formula  space group  system  observed  method  result
ZnHfN2  I-42d  no spin  -  DFT-r2SCAN  ρ_calc 8.40 g/cm^3; atomization energy per atom 5.44 eV/atom
GdBaO  P4/nmm, #129  -  -  DFT-r2SCAN  ρ_calc 4.90 g/cm^3; atomization energy per atom 4.98 eV/atom; N(E_F) 0.494 per eV per atom
rutile MgF2  P42/mnm  -  density = 3.18 g/cm³ (Irtran-1)  SCAN  ρ_calc 3.24 g/cm^3
VO2F  P1  -  -  SCAN  ρ_calc 3.66 g/cm^3
Ru4O9  C2/c, #15  -  -  DFT-r2SCAN  ρ_calc 6.65 g/cm^3; decomposition energy ΔE_d (compound minus competing phases) 2 meV atom⁻¹; atomization energy per atom 5.01 eV/atom; N(E_F) 0.22 per eV per atom
Pt3Bi2S6  P-3m1, #164  -  -  r²SCAN+rVV10  ρ_calc 8.28 g/cm^3; atomization energy per atom 4.23 eV/atom
V3C2  Fddd, #70  -  -  DFT-r2SCAN  ρ_calc 5.72 g/cm^3; atomization energy per atom 6.44 eV/atom; N(E_F) 0.676 per eV per atom
CuOHBr  P41212, #92  -  -  r²SCAN+rVV10  ρ_calc 4.51 g/cm^3; decomposition energy ΔE_d (compound minus competing phases) 22 meV atom⁻¹; atomization energy per atom 3.44 eV/atom